First-principles data

[LAK] Ni2AuGa in #65 (remark: doubtful: it includes the strain energy of another functional's geometry): E_f = 0.0 eV per atom
[HSE06] MnFeCo6B4 in #38: magnetic moment = 1.2 μB per atom
[r2SCAN] Pb2CdSnSe4 in #160, +1.6% uniaxial strain along [0001]: strain-induced change in total energy = 1.099 meV atom⁻¹, uniaxial normal stress (compression negative) = 0.837 GPa
[PBEsol] CoPt2Ni in #10, -1.2% biaxial strain in the (001) plane: volume = 13 Å³ per atom